monoclinic ordered HfTe₀.₇₅Se₁.₂₅ (space group Pm, #6), temperature: 300 by Boltzmann equation in PET-MAD, on a structure that the potential relaxed and DFT didn't → Tr(κL)/3 at 300 K (BTE, ML interatomic potential) 3.80 W/m·K, BTE-calculated κ_latt in the direction of easiest heat flow at 300 K (ML interatomic potential) 6.73 W/m·K, smallest eigenvalue of κ_lat (ML potential, phonon BTE, T = 300 K) 0.78 W/m·K, lattice thermal conductivity anisotropy ratio κ_max/κ_min at 300 K (BTE, machine-learned potential) 8.59, Tr(κL)/3 of the isotope-pure crystal at 300 K from the phonon Boltzmann equation with an ML interatomic potential 3.82 W/m·K, average phonon broadening relative to mode frequency at 300 K from the BTE with a machine-learning force field 2.11 %